aqueous etch step in which HF2⁻ breaks the Si-O bond of the Zr-silicate cluster SiF3-OZr(OH)3, with 3 extra explicit water molecules and 1 M etchant, via an associative route other than the lowest route identified | ωB97M-V/SMD//B3LYP-D4 (remark: this method missed its lab check; the metal has fewer neighbors than in many solids, so may react far more easily than its film; the metal may hold too few waters; forms with a further bridge, which can be much lower, were left out) | ΔG‡(25 °C, largest rise from reactants or any earlier minimum) 62.7 kJ mol⁻¹
Si–O bond cleavage in SiF3-OSi(OH)3 (a cluster model of SiO2) by H3PO4 in aqueous solution, extra explicit waters: 4, etchant: 1 M, mechanism: associative | LC-ωPBE-D3(BJ)/SMD//B3LYP-D4 (remark: this method missed its lab check; the vibrations don't confirm a saddle) | ΔG‡(25 °C, largest rise from reactants or any earlier minimum) 38.7 kJ mol⁻¹ | common logarithm of the transition-state theory (TST) rate per bond per second in 1 molar etchant at 25 °C 6.0
the aqueous cleavage of the Si-Si bond of SiH2(SiH3)-SiH3 (a cluster model of silicon) by HF, 6 further explicit waters, etchant at 1 mol/L, an alternative to the lowest path found, direct path with no adduct | PBE0-D3(BJ)/SMD//B3LYP-D4 (remark: this method missed its lab check) | ΔG‡(25 °C, largest rise from reactants or any earlier minimum) 114.6 kJ mol⁻¹
the aqueous cleavage of the Si-O bond of Si(OH)2F-OSi(OH)3 (a cluster model of SiO2) by H2F3⁻, 3 further explicit waters, etchant at 1 mol/L, associative path | PBE0-D3(BJ)/SMD//B3LYP-D4 (remark: this method missed its lab check) | ΔG‡(25 °C, largest rise from reactants or any earlier minimum) 38.2 kJ mol⁻¹ | common logarithm of the transition-state theory (TST) rate per bond per second in 1 molar etchant at 25 °C 6.1
the aqueous cleavage of the Si-N bond of Si(NH2)F2-N(SiH3)2 (a cluster model of silicon nitride) by H3PO4 with H3O⁺, 3 further explicit waters, etchant at 1 mol/L, its parts already together, an alternative to the lowest path found, associative path | ωB97M-V/C-PCM//B3LYP-D4 (remark: this method missed its lab check; rough, as a constrained structure stands in for a saddle; ωB97M-V's Si-N barriers are far below those from measured etch rates) | ΔG‡(25 °C, largest rise from reactants or any earlier minimum) 48.7 kJ mol⁻¹
Ge–Si bond scission in aqueous GeH(OH)2-SiH3, a molecular model of SiGe, by H2O with the aid of H3PO4, 3 extra explicit H2O, [etchant] = 1 M, direct route, no adduct | r²SCAN-D4/SMD//B3LYP-D4 (remark: this method missed its lab check; ωB97M-V's barriers for Ge and SiGe are far above those from measured etch rates) | ΔG‡(25 °C, largest rise from reactants or any earlier minimum) 151.4 kJ mol⁻¹ | common logarithm of the transition-state theory (TST) rate per bond per second in 1 molar etchant at 25 °C -13.7
the aqueous cleavage of the Ge-Ge bond of Ge(GeH3)(OH)F-GeH3 (a cluster model of germanium) by F⁻, 3 further explicit waters, etchant at 1 mol/L, associative path | ωB97M-V/SMD//B3LYP-D4 (remark: this method missed its lab check; ωB97M-V's barriers for Ge and SiGe are far above those from measured etch rates) | ΔG‡(25 °C, largest rise from reactants or any earlier minimum) 120.9 kJ mol⁻¹ | common logarithm of the transition-state theory (TST) rate per bond per second in 1 molar etchant at 25 °C -8.4 | base-10 logarithm of the second-order rate constant per bond in L/(mol·s) from the Eyring equation at 25 °C and infinite dilution -8.4
cleavage of the Ge–O bond by HCl in water for the Ge(OH)F2-OSiH3 cluster model of oxidized SiGe, with 3 extra water molecules treated explicitly, 1 mol L⁻¹ preassembled etchant, via an associative pathway | ωB97M-V/C-PCM//B3LYP-D4 (remark: this method missed its lab check; another path, with a much lower barrier, may be taken instead) | ΔG‡(25 °C, largest rise from reactants or any earlier minimum) 33.5 kJ mol⁻¹ | common logarithm of the transition-state theory (TST) rate per bond per second with 1 molar pre-associated etchant at 25 °C 6.9
Ge–Ge bond-breaking reaction of N(CH3)4⁺/OH⁻ with GeH(GeH3)(OH)-GeH3, a cluster model for germanium, in water, with 3 extra water molecules treated explicitly, 1 mol L⁻¹ preassembled etchant, via an associative pathway | PBE0-D3(BJ)/SMD//B3LYP-D4 (remark: this method missed its lab check; ωB97M-V's barriers for Ge and SiGe are far above those from measured etch rates) | ΔG‡(25 °C, largest rise from reactants or any earlier minimum) 66.3 kJ mol⁻¹ | common logarithm of the transition-state theory (TST) rate per bond per second with 1 molar pre-associated etchant at 25 °C 1.2
HF2⁻ attack on the Si-Si bond of Si(OH)3-SiH2PH2 in water (cluster model of P-doped silicon), extra explicit waters: 3, etchant: 1 M, mechanism: associative | DLPNO-CCSD(T)/CBS//B3LYP-D4 plus ωB97M-V/SMD solvation (remark: this method missed its lab check) | ΔG‡(25 °C, largest rise from reactants or any earlier minimum) 59.9 kJ mol⁻¹ | common logarithm of the transition-state theory (TST) rate per bond per second in 1 molar etchant at 25 °C 2.3
aqueous reaction in which ClO⁻ oxidizes the silicon–silicon bond of SiHF-Si on an edge of the hydrogen-capped ten-silicon cage representing the silicon (100) face, 3 additional explicit water molecules, 1 M etchant, stepwise oxidation | r²SCAN-D4/SMD//B3LYP-D4 (remark: this method missed its lab check; only the oxidant's O transfer was searched, and its Cl transfer may be much faster) | ΔG‡(25 °C, largest rise from reactants or any earlier minimum) 39.9 kJ mol⁻¹ | common logarithm of the transition-state theory (TST) rate per bond per second in 1 molar etchant at 25 °C 5.8
acid hydrolysis of the Si–O bond in the SiO2 cluster model Si(OH)3-OSiH3 by aqueous H3O⁺, extra explicit waters: 6, etchant: 1 M, mechanism: associative | r²SCAN-D4/SMD//B3LYP-D4 (remark: this method missed its lab check; probably too high, as the hydronium must stay beside the bond) | ΔG‡(25 °C, largest rise from reactants or any earlier minimum) 65.3 kJ mol⁻¹ | common logarithm of the transition-state theory (TST) rate per bond per second in 1 molar etchant at 25 °C 1.4
W-O cleavage by aqueous HO2⁻ (O-O bond preserved) in a WO2(OH)-OWO2OH cluster representing WO3, 3 additional explicit water molecules, 1 M etchant, alternative to the lowest pathway found, incoming group binds to the metal first | PBE0-D3(BJ)/SMD//B3LYP-D4 (remark: this method missed its lab check; the metal has fewer neighbors than in many solids, so may react far more easily than its film; the metal may hold too few waters; ωB97M-V's barriers on metals are below measured ones; forms with a further bridge, which can be much lower, were left out) | ΔG‡(25 °C, largest rise from reactants or any earlier minimum) 45.9 kJ mol⁻¹
aqueous cleavage of the Si-O bond of Si(OH)3-OB(OH)3⁻ (a cluster model of borosilicate glass) by F⁻ with NH4⁺, with 3 extra water molecules treated explicitly, 1 mol L⁻¹ preassembled etchant, via an associative pathway | r²SCAN-D4/SMD//B3LYP-D4 (remark: this method missed its lab check) | ΔG‡(25 °C, largest rise from reactants or any earlier minimum) 46.6 kJ mol⁻¹ | common logarithm of the transition-state theory (TST) rate per bond per second with 1 molar pre-associated etchant at 25 °C 4.6
attack by two HF(aq) on the SiN_x model cluster SiH(OH)2-NHSiH3 with rupture of the Si–N bond, with 3 extra water molecules treated explicitly, 1 mol L⁻¹ preassembled etchant, via an associative pathway | LC-ωPBE-D3(BJ)/SMD//B3LYP-D4 (remark: this method missed its lab check; ωB97M-V's Si-N barriers are far below those from measured etch rates) | ΔG‡(25 °C, largest rise from reactants or any earlier minimum) 48.1 kJ mol⁻¹ | common logarithm of the transition-state theory (TST) rate per bond per second with 1 molar pre-associated etchant at 25 °C 4.4
reaction of the SiGe model cluster GeH(SiH3)2-SiH3 with OH⁻ and N(CH3)4⁺ in water that breaks the Ge–Si bond, with 3 extra waters treated explicitly, 1 mol L⁻¹ preassembled etchant, direct pathway involving no adduct | ωB97M-V/SMD//B3LYP-D4 (remark: this method missed its lab check; ωB97M-V's barriers for Ge and SiGe are far above those from measured etch rates) | ΔG‡(25 °C, largest rise from reactants or any earlier minimum) 119.3 kJ mol⁻¹ | common logarithm of the transition-state theory (TST) rate per bond per second with 1 molar pre-associated etchant at 25 °C -8.1